Simulation summary

At the r2SCAN ΔSCF on r2SCAN+rVV10 geometries level, an F atom (in F3S, which has no bond to the surface; bonded to S; F-S 1.58 Å) of reacted SF6 (split into F3S (with no bond to the surface), F (on In), F (on As) and F (on Ga)) on bare In0.5Ga0.5As(110) (coverage 0.69 per nm²) (remark: not checked against measurements; the alloy is an ordered stand-in; other products may be lower) shows a F 1s CLS in the initial-state approximation, relative to F bonded to S in isolated SF6 molecules of 0.22 eV. At the r2SCAN ΔSCF on r2SCAN+rVV10 geometries level, an F atom (in ClF, which has no bond to the surface; bonded to Cl) of reacted ClF3 (split into ClF2 (on La) and F (on La)) on hydroxylated h-La2O3(0001) with 10.0 OH nm⁻² (coverage 0.83 × 10¹⁴ cm⁻²) (remark: not checked against measurements; one of several forms of this termination; the surface is metastable, as it has a lower form; other products may be lower) shows a F 1s CLS, initial-state component, relative to F bonded to Cl in ClF3(g), 3-atom mean of -2.86 eV.